First-principles data

- OH-terminated amorphous HfO2 (6.7 OH nm⁻²), surface Hf atom (bonded to 7 O; 2.6 Å below the adsorbate-free surface's top heavy atom) beside intact adsorbed Ta(NMe2)5, surface concentration Γ = 0.84 nm⁻²: PBEsol ΔSCF on r2SCAN+rVV10 geometries (remark: its lab check passed, but had no case like this; one small patch, and a learned potential made the glass; a bond of the surface opens; less sure for a transition metal in a compound) ΔEB(Hf 4f7/2) relative to the substrate line 0.46 eV